First-principles data

We ran r2SCAN-D4//ωB97X-D3(BJ) on the protolytic elimination of HCl from Nb(OH)2Cl3 + H2O to form Nb(OH)3Cl2 in the gas phase (remark: the same calculation in ωB97M-V missed its lab check on transition metals' reaction enthalpies) and found that its Δ$_r$H(298 K) is 4.2 kJ mol⁻¹.
We ran RPBE on rescaled rev-vdW-DF2 geometries on the N-terminated ε-TaN(10-11) surface with one N atom of its top plane replaced by Hf (structural relaxation displaces hafnium from the site) (remark: the same calculation in rev-vdW-DF2 missed its lab check on pure metals) and found that its E$_f$(Hf_N) with μ_Hf from bulk Hf and μ_N = E(NH$_3$, g) − 3/2 E(H$_2$) is 2.59 eV.
We ran HSE06 at r2SCAN's lattice on the boron-nitrogen pair (B$_{\mathrm{Al}}$–N$_{\mathrm{i}}$) in wurtzite AlN (charge +1, Cs symmetry, local vibrational mode: the 2nd highest of 2, mostly of atoms other than the defect's N and B, in a phonon gap) (remark: its lab check passed, but had no case like this; the ground state's spin is unsure) and found that its ω$_{harm}$ is 591 cm^-1.
When the protonolysis channel of the gas-phase RhCl3 + HN(CH3)2 reaction leading to Rh(N(CH3)2)Cl2 + HCl is calculated with PBE0-D3(BJ)//ωB97X-D3(BJ) (remark: the same calculation in ωB97M-V missed its lab check on activation energies; a ground state's spin is unsure), the TS enthalpy relative to isolated reactants (triplet surface, T = 298 K) is -33.2 kJ mol⁻¹.
When an iridium-on-gallium substitution (Ir$_{\mathrm{Ga}}$) in zinc blende GaSb is calculated with r2SCAN+rVV10 with HSE06 band edges (remark: an unsure finite-size correction; spin-orbit coupling matters here, and is left out; less sure for a partly filled d or f shell), the (+/0) thermodynamic transition level above the valence band edge is 0.20 eV, the (+/0) thermodynamic transition level below the conduction band edge is 0.68 eV, the (0/-) thermodynamic transition level above the valence band edge is 0.62 eV and the (0/-) thermodynamic transition level below the conduction band edge is 0.26 eV.
We ran HSE06 ΔSCF on r2SCAN geometries on an O atom (of a hydroxyl; neighbours In at 2.25 Å (which has 6 O), In at 2.25 Å (6 O), In at 2.63 Å (6 O); H at 0.972 Å; 0.97 Å from the defect) at interstitial H (charge +1; as a hydroxyl; nearest metals Ga at 2.5 Å, In at 2.5 Å, In at 2.6 Å, In at 2.6 Å and In at 3.1 Å) in non-crystalline In-Ga oxide of metal composition In:Ga = 3:1 (remark: a learned potential made the glass; without the cell's charged background, about 0.2 eV higher per unit of positive charge) and found that its core-electron binding energy shift ΔCEBE of O 1s from the O mean in the defect-free film is 1.53 eV.
We ran DD-r2SCAN on the calcium-lithium pair (Ca$_{\mathrm{Ga}}$–Li$_{\mathrm{i}}$) in hexagonal GaN (energetically preferred configuration in each charge state) (remark: not checked against measurements) and found that its defect relaxation volume in charge state +1 at E$_F$ = E$_{VBM}$ is 14.5 Å³, its relaxation volume for q = +1, E$_F$ at the CBM is 20.5 Å³, its dE_f/dε_∥ ((001) biaxial strain, tension positive, charge state +1, E$_F$ = E$_{VBM}$) is -371 meV/%, its lowest slope of formation energy vs. tensile strain among defect orientations, uniaxial stress along [100], charge +1, Fermi level at the valence band maximum is -136 meV/% and its formation energy change per unit tensile strain under [100] uniaxial stress, highest value over orientations, q = +1, E$_F$ at the valence band maximum is -103 meV/%.
When orthorhombic antipolar Hf$_{0.5}$Zr$_{0.5}$O$_2$ (space group No. 61, Pbca) containing strontium on 3.12% of its cation sites and charge-balancing oxygen vacancies on 1.56% of its O sites (polar-phase (111) in-plane lattice, ε$_∥$ = +3%, this phase in its lowest-energy epitaxial orientation, single quasirandom Zr$_{16}$Hf$_{15}$SrO$_{63}$ supercell) is calculated with r2SCAN+rVV10 (remark: not checked against measurements), the computed band-gap energy (counting any defect levels) is 4.2 eV.
When a C atom (in C4H9O2Sb; bonded to H, O and C) of the adsorbed product of the step O-Sb(OEt)2* + H → O-Sb(OEt)(OCHMe)* + H2 (earlier: Sb(OEt)3 binds at O-H and loses OEt as EtOH) on SiO$_2$(101) (α-cristobalite, single SiOH: 4.9 nm⁻²) (surface coverage 0.61 nm⁻²) is calculated with r2SCAN ΔSCF on r2SCAN+rVV10 geometries (remark: its lab check passed, but had no case like this; the product may have lower forms; less sure, as electrons probably drifted into a level that the hole pulls down; about the mean of a spin-split line), the E$_B$(C 1s) (adsorbate-free surface E$_{vac}$ = 0, calibrated to one experimental line) is 291.13 eV.
We ran HSE06-D3(BJ)//r2SCAN+rVV10 on the reaction Al(NH2)2* + F* + NH3(g) → Al(NH2)3* + HF(g) at a top Al atom (originally bonded to 6 F) on six-coordinate site of α-AlF$_3$(01-12) (cell area 1.92 nm²) (remark: not checked against measurements) and found that its energy of reaction for ligand uptake is 0.75 eV.
We ran rev-vdW-DF2 on adsorbed CH$_2$CH$_2$I on Me-amd-precovered (2.5 nm⁻²) Ir(111) (1.61 nm² cell, Me-amd: N,N'-dimethylacetamidinate) (remark: this method missed its lab check on clean surfaces) and found that its formation energy E$_f$ with respect to gaseous CH$_4$, HI and H$_2$ is 0.83 eV.
When an O vacancy near the o-Hf$_{0.5}$Zr$_{0.5}$O$_2$(100)/a-Al$_2$O$_3$ interface (2.3 Å into the amorphous Al2O3 from interface 1, total charge 0, reaction: the O vacancy + H2 → 2 H on its cations) is calculated with r2SCAN+rVV10 (remark: one path at one site in one model; not checked against measurements), the forward activation energy is 0.83 eV, the reverse activation energy is 2.07 eV and the reaction energy ΔE$_r$ (E$_{FS}$ − E$_{IS}$) is -1.23 eV.